First-principles data

HISS gives a-Y₂O₃/a-SiO₂ interface with a nearby oxygen vacancy (1.7 Å into the amorphous Y2O3 from interface 1, at a site bonded to 4 Y) (remark: one site in one model; a metastable level in HSE06; the same calculation in HSE06 missed its lab check) a transition level above valence band of amorphous Y2O3 (+1/0) of 4.47 eV.